LAK on r2SCAN geometries predicts that a Zn atom (bonded to 4 O; 3.85 Å from the defect) at an O vacancy (charge +2; the missing O was bonded to 3 In and 1 Zn; nearest metals In at 2.0 Å, Zn at 2.3 Å, In at 2.4 Å, In at 2.7 Å and In at 3.5 Å) in a-InZnO (In:Zn = 1:3) (remark: such values missed their lab check; a learned potential made the glass; includes a lasting rearrangement of the glass) has a ⁶⁷Zn quadrupole coupling constant (C_Q) of 26.1 MHz.

DFT (r2SCAN) predicts that a Zn atom (bonded to 4 O; 3.42 Å from the defect) at an O vacancy with one H 2.3 Å away (charge -1; as H on metal; the missing O was bonded to 2 Ga and 1 Zn; the metals nearest to the vacant site are Ga at 1.6 Å, Ga at 1.8 Å, Zn at 2.5 Å, Zn at 2.9 Å and Zn at 3.3 Å) in a-GaZnO (Ga:Zn = 1:5) (remark: such values missed their lab check; a learned potential made the glass; metals trap two of the electrons, and in HSE06 such forms are almost never as stable as charge +1) has a ⁶⁷Zn quadrupole coupling constant (C_Q) of 26.0 MHz and an electric field gradient asymmetry parameter of 0.87.

DFT (r2SCAN) gives a Zn atom (bonded to 3 O; to 4 O without the defect; 2.88 Å from the defect) at an O vacancy holding one H (charge -1; as H on metal; the missing O was bonded to 1 Ga and 3 Zn; nearest metals Zn at 1.5 Å, Ga at 1.7 Å, Zn at 2.0 Å, Zn at 2.3 Å and Ga at 3.4 Å) in amorphous In-Ga-Zn oxide (In:Ga:Zn = 1:3:6) (remark: such values missed their lab check; a learned potential made the glass; metals trap two of the electrons, and in HSE06 such forms are almost never as stable as charge +1) a ⁶⁷Zn quadrupole coupling constant (C_Q) of 47.3 MHz and an electric field gradient asymmetry parameter of 0.28.

LAK on r2SCAN geometries predicts that a Zn atom (bonded to 4 O; 2.50 Å from the defect) at an O vacancy (charge +2; the missing O was bonded to 1 In and 3 Zn; nearest metals Zn at 2.2 Å, In at 2.3 Å, Zn at 2.3 Å, Zn at 2.5 Å and Zn at 3.3 Å) in a-InZnO (In:Zn = 1:5) (remark: such values missed their lab check; a learned potential made the glass; the sign means little, as η is near 1) has a ⁶⁷Zn quadrupole coupling constant (C_Q) of 16.3 MHz.

HSE06 on r2SCAN geometries gives a Zn atom (bonded to 4 O; 2.51 Å from the defect) at an O vacancy (charge +2; the missing O was bonded to 1 Ga and 3 Zn; nearest metals Ga at 2.1 Å, Zn at 2.3 Å, Zn at 2.4 Å, Zn at 2.5 Å and Zn at 3.2 Å) in a-GaZnO (Ga:Zn = 1:2) (remark: such values missed their lab check; a learned potential made the glass) a ⁶⁷Zn quadrupole coupling constant (C_Q) of 25.1 MHz.

DFT (r2SCAN) gives a Zn atom (bonded to 3 O; to 4 O without the defect; 1.79 Å from the defect) at an O vacancy (charge 0; the missing O was bonded to 1 Ga and 2 Zn; nearest metals Ga at 1.5 Å, Zn at 1.6 Å, Zn at 1.8 Å, Zn at 2.9 Å and Zn at 3.8 Å) in amorphous Ga-Zn oxide (Ga:Zn = 1:1) (remark: such values missed their lab check; a learned potential made the glass) a ⁶⁷Zn quadrupole coupling constant (C_Q) of -24.1 MHz and an electric field gradient asymmetry parameter of 0.48.